First-principles data

Q: What does HSE06 give for SnIn2Au3 (010) (P2_1/m) (7.7 Å film) (remark: doubtful: it includes the strain energy of another functional's geometry)?
A: The E_surf is 0.58 J m-2.